First-principles data

Task: estimate the PET-MAD-S 1.6 (machine-learned potential) result for YIn2AlP4 (I4/mmm).
Answer: B0 87 GPa

Q: What does HSE give for rhombohedral La2Rh3Hg intermetallic (R-3m) (remark: without LO-TO splitting)?
A: The highest Γ-point phonon frequency is 239 cm-1.

Q: What does HSE give for rhombohedral GaIn3BP5 (R3m)?
A: The computed Eg^dir is 0.522 eV.

Q: What does GGA-PBEsol give for hexagonal indium bismuth antimonide In2Bi3Sb (P-6m2) (-4.5% uniaxial strain along [0001]) (remark: doubtful: the k-mesh, or the interpolation on it, may be too coarse)?
A: The volume per atom is 28 Å³/atom.

Q: What does GGA-PBEsol give for rhombohedral yttrium aluminum oxide Y3AlO6 (R3)?
A: The volume per atom is 12 Å³/atom.

Task: estimate the GGA-PBEsol result for tetragonal Fe7Pt2Co5 intermetallic (P4/mmm) (at 12 GPa).
Answer: net magnetic moment μ 2.0 μ_B/atom

Task: estimate the GGA-PBEsol result for monoclinic Ni4Ru2WMoSi10 (C2).
Answer: E_form -0.3 eV per atom

Task: estimate the r²SCAN result for cubic strontium niobium fluoride SrNbF6 (Fm-3m).
Answer: B0 54 GPa

Q: What does sX-LDA give for monoclinic VKS2O8 (C2/m)?
A: The net magnetic moment μ is 0.2 μ_B/atom.

Task: estimate the HSE result for Hf2OCl5 (I4/mmm) (+2% biaxial strain in the (001) plane, other dimensions held).
Answer: computed electronic band gap 0.0 eV

Q: What does PBEsol+DMFT give for trigonal titanium tungsten niobium carbide TiWNbC3 (P3m1)?
A: The computed electronic band gap is 0.0 eV.

Task: estimate the GGA-PBEsol result for hexagonal hafnium zirconium chromium nitride Hf2ZrCr3N6 (P-62m) (on the lattice of Hf2ZrMo3N6) (remark: doubtful: the average over energy may be far from the value at the Fermi level itself, and can even change the other way).
Answer: density of electronic states g(E) within roughly 0.4 eV on either side of the Fermi level 0.688 states/eV per atom